Simulation summary

When a Ga atom (neighbours O at 1.82, 1.86, 1.87 and 1.95 Å; nearest metal Ga at 2.98 Å; 4.5 Å from the defect) at an O vacancy holding one H (charge 0; as H on metal; the missing O was bonded to 3 Ga; nearest metals Ga at 1.5 Å, Ga at 1.8 Å, Ga at 2.1 Å, Ga at 3.2 Å and Ga at 3.7 Å) in amorphous Ga-Zn oxide (Ga:Zn = 5:1) is calculated with r²SCAN (remark: a learned potential made the glass; this form is never the stable one in HSE06), the spin-up minus spin-down s-electron count in the atomic PAW sphere is 0.003 electrons, the atomic p spin population (PAW sphere) is 0.003 electrons and the d-projected spin population within the atomic PAW sphere is 0.001 electrons.
We ran ωB97M-V//ωB97X-D3(BJ) on gaseous V(OH)2 (name: dihydroxovanadium) (remark: a ground state's spin is unsure; spin-contaminated) and found that its energy of the relaxed anion relative to the anion at the neutral geometry is -0.01 eV.